Q: What does MS-B86bl give for Zr at the Sr position (Zr_Sr) in antiferrodistortive O3SrTi (1/8 substitution) (remark: doubtful: it includes the strain energy of another functional's geometry)?
A: The substitutional energy is 2.59 eV.

Task: estimate the r2SCAN meta-GGA result for hexagonal Al2CaSi2 (P63/mmc).
Answer: lattice constant a 4.140 Å and unit cell dimension c 14.25 Å

Task: estimate the HSE06 hybrid DFT result for vanadium at the Ta position (site 2 of 2) in monoclinic NbSi8Ta2W (P2/m) (1/8 substitution).
Answer: near-Fermi-level density of states (DOS, window half-width ≈ 0.4 eV) 0.197 states/eV per atom

Task: estimate the DFT-LDA result for orthorhombic NPTi3 (Cmcm) (remark: doubtful: it includes the strain energy of another functional's geometry).
Answer: formation enthalpy -1.70 eV/atom